We ran r²SCAN+rVV10 on a C atom (in C2H5; bonded to 3 H and C) of reacted C2H4 (turned into C2H5 (with H from the slab, on Si)) on Si(111):H with a single H on every topmost Si atom (coverage 0.87 × 10¹⁴ cm⁻²) (remark: other products may be lower) and found that its d_C-H is 1.09 angstrom, its carbon–carbon bond length is 1.53 angstrom and its perpendicular height above the outermost heavy atom of the adsorbate-free substrate is 2.8 angstrom.